DFT results

SG4 predicts that W_Ru in pyrite-type RuO2 (1 out of 8) has a D(E) averaged from about 0.4 eV below to about 0.4 eV above E_F of 0.592 states/eV per atom.

HSE06 predicts that orthorhombic ordered MgTe0.5S0.5 (Cmmm) has a compression modulus of 42 GPa.